Computed values

Formula & Space group & Theory & Electronic density of states near the Fermi level (within about 0.4 eV) [states/eV per atom] \\
\hline
SnMoS4 & P21/m & vdW-DF-C09 & 0.265 \\